hydroxylated monoclinic HfO2(-111) surface (2.3 terminal OH/nm², 2.3 bridging OH/nm²), surface O atom (bonded to Hf, and to Hf of the adsorbate; accepting an H bond from O; level with the adsorbate-free surface's top heavy atom) beside the adsorbed product of the step O-Hf(NEtMe)3* + O3 → O-Hf(NEtMe)2(NMeCHMe-OOOH)* (earlier: Hf(NEtMe)4 binds at O-H and loses NEtMe as HNEtMe), adsorption density 0.76 nm⁻² by r2SCAN ΔSCF on r2SCAN+rVV10 geometries (remark: its lab check passed, but had no case like this; the product may have lower forms) → EB(O 1s) (adsorbate-free surface E_vac = 0, calibrated to one experimental line) 535.09 eV, O 1s core-level shift with respect to the substrate line -0.11 eV, O 1s CLS in the initial-state approximation, relative to the substrate peak -0.11 eV, O 1s XPS shift due to final-state effects, measured from the substrate's own peak 0.00 eV
O-enriched TiN(001)/monoclinic ZrO2(010)/TiN(001) heterostructure (O excess of 5.5 nm⁻²), O atom (bonded to 1 Ti at 1.78 Å and 1 Zr at 2.04 Å with an angle of 149°; 2.0 Å from the defect's centre; 2.0 Å into the monoclinic ZrO2(010) from the electrode's outer plane) at a Ti vacancy (in the electrode's outer plane) in a stack by PBEsol ΔSCF on r2SCAN geometries (remark: atoms' shifts narrowly missed their lab check; one small model of the interface; includes a wider rearrangement of the stack; atoms move off their sites; the oxide's binding energies are probably too high) → O 1s binding energy relative to the Fermi level, calibrated to one measured line 530.25 eV
H-terminated Si(100)-(2×1) (one H per dimer atom), O atom (in O3Ru; bonded to Ru, and to Si of the surface) of reacted RuO4 (split into O2Ru (on Si) and 2 × O (on Si)), adsorption density 0.85 nm⁻² by r2SCAN ΔSCF on r2SCAN+rVV10 geometries (remark: its lab check passed, but had no case like this; other products may be lower) → EB(O 1s) (adsorbate-free surface E_vac = 0, calibrated to one experimental line) 534.48 eV
dried amorphous SiO2 surface with strained, exposed Si and a free OH density of 1.4 nm⁻², O atom (bonded to H and C; accepting an H bond from O, donating an H bond to O) of intact adsorbed tBuCOOH, adsorption density 0.69 nm⁻² by r2SCAN ΔSCF on r2SCAN+rVV10 geometries (remark: its lab check passed, but had no case like this; one small patch, and a learned potential made the glass; the surface is metastable, as it has a lower form; at best metastable, as a reacted form is lower) → EB(O 1s) (adsorbate-free surface E_vac = 0, calibrated to one experimental line) 539.96 eV, O 1s core-level shift with respect to the substrate line 1.79 eV, O 1s CLS in the initial-state approximation, relative to the substrate peak 1.95 eV, O 1s XPS shift due to final-state effects, measured from the substrate's own peak -0.16 eV